Computed values

At the r²SCAN level, YZr2Ni9 intermetallic in R-3m, no. 166 shows a ΔH_f of -0.39 eV per atom.
At the PET-OMat-S (machine-learned potential) level, Fe4CoNiSn6 in Immm shows a ΔH_f of -0.03 eV per atom.
According to TM, Mg3ZrPt2 in Pmc21 (remark: doubtful: it includes the strain energy of another functional's geometry) has a ΔH_f of -0.60 eV per atom.
According to BLYP, ordered Sr0.5Ca1.5Zn in P4mm, no. 99 (remark: doubtful: it includes the strain energy of another functional's geometry) has a ΔH_f of -0.23 eV per atom.
According to r²SCAN, Ir4In3Sn3 intermetallic in P2/m, no. 10 has a ΔH_f of -0.23 eV per atom.
According to PET-OMat-S (machine-learned potential), ordered Al0.375In0.625P in C2/m, no. 12 has a ΔH_f of -0.04 eV per atom.
According to GGA-PBEsol, CoPt3Ni2 intermetallic in Cmmm, no. 65 has a ΔH_f of -0.09 eV per atom.
According to N12, lanthanum iridium oxide (La3IrO7) in Cmcm, no. 63 has a ΔH_f of -2.62 eV per atom.
At the r²SCAN level, titanium cobalt nickel silicide (Ti4CoNi3Si4) in Pm, no. 6 shows a ΔH_f of -0.84 eV per atom.
At the r²SCAN level, LaPdBi2 intermetallic in P4/nmm, no. 129 shows a ΔH_f of -0.81 eV per atom.
At the GGA-PBEsol level, hafnium iron cobalt nitride (Hf6FeCo2N6) in Fmmm, no. 69 shows a ΔH_f of -1.60 eV per atom.
At the HSE level, alpha-Gd2S3 (remark: doubtful: it includes the strain energy of another functional's geometry) shows a ΔH_f of -2.27 eV per atom.
At the SevenNet-l3i5 (machine-learned potential) level, lanthanum yttrium indium sulfide (La2YIn3S6) in C2/m, no. 12 shows a ΔH_f of -1.41 eV per atom.
At the HSE level, tantalum ruthenium silicide (TaRuSi) in P21/m, no. 11 (remark: doubtful: it includes the strain energy of another functional's geometry) shows a ΔH_f of -0.79 eV per atom.
According to vdW-DF-C09, Sc5Fe in C2/m (remark: doubtful: it includes the strain energy of another functional's geometry) has a ΔH_f of -0.04 eV per atom.
At the GGA-PBEsol level, YSeF in P-6m2 shows a ΔH_f of -2.91 eV per atom.
According to GGA-PBEsol, LaCrO4 in P21/c has a ΔH_f of -2.66 eV per atom.
According to GGA-PBEsol, Co2Pd3Ni2 intermetallic in R3m, no. 160 has a ΔH_f of 0.09 eV per atom.
At the SevenNet-l3i5 (machine-learned potential) level, hafnium zirconium titanium nitride (HfZr4Ti2N7) in R3m, no. 160 shows a ΔH_f of -1.71 eV per atom.
According to r²SCAN, Mg2AuSn intermetallic in P4/mmm, no. 123 has a ΔH_f of -0.35 eV per atom.
At the PET-MAD-S 1.6 (machine-learned potential) level, OsSbS in P21/c shows a ΔH_f of -0.36 eV per atom.
At the rev-vdW-DF2 level, Ba2SrIn intermetallic in I-4, no. 82 (remark: doubtful: it includes the strain energy of another functional's geometry) shows a ΔH_f of -0.24 eV per atom.
According to MACE-MPA-0 (machine-learned potential), Zr4TiSn3O16 in Pmm2 has a ΔH_f of -2.80 eV per atom.
At the r²SCAN level, cobalt copper nickel phosphide (Co4CuNi3P4) in I-42m, no. 121 shows a ΔH_f of -0.36 eV per atom.
According to HSE, RaAgSF in P4/nmm, no. 129 has a ΔH_f of -2.10 eV per atom.
At the GGA-PBEsol level, Cu6InSn in P-6m2 shows a ΔH_f of -0.01 eV per atom.
According to r²SCAN, BiSb3Se6 in P21/m has a ΔH_f of -0.30 eV per atom.
According to GAM, vanadium chromium sulfide (V2CrS6) in C2/m, no. 12 (remark: doubtful: it includes the strain energy of another functional's geometry) has a ΔH_f of -0.34 eV per atom.
At the MACE-MPA-0 (machine-learned potential) level, LaScAs2Te2 in Pmn21 shows a ΔH_f of -1.12 eV per atom.
According to vdW-DF-cx, VSn2TaSe8 in P2/m (remark: doubtful: it includes the strain energy of another functional's geometry) has a ΔH_f of -0.52 eV per atom.
According to HSE, In5AlAsP5 in R3, no. 146 has a ΔH_f of -0.38 eV per atom.
According to r2SCAN-L, calcium nickel antimonide (CaNi4Sb2) in I4/mcm, no. 140 (remark: doubtful: it includes the strain energy of another functional's geometry) has a ΔH_f of -0.36 eV per atom.